First-principles data

compound  space group  system  theory  theoretical E_g [eV]  experiment
Ge1 Hg1 Li2 S2 Se2  Fmm2  under biaxial strain of -2% in the (001) plane  evGW0@r2SCAN  2.70  -
Na2 O6 Se1 Zr1  R-3  using the Na2ZrTeO6 cell parameters  DFT-HSE06  3.03  -
chalcopyrite silver indium sulfide  -  -1.5% [110] uniaxial strain  MN12-SX  1.24  unstrained AgInS2 (chalcopyrite, I-42d): band gap 1.9 eV (298 K, low-temperature form)
Cd5 Hg1 S5 Te1  P3m1  at p = 4 GPa  rev-vdW-DF2  0.00  -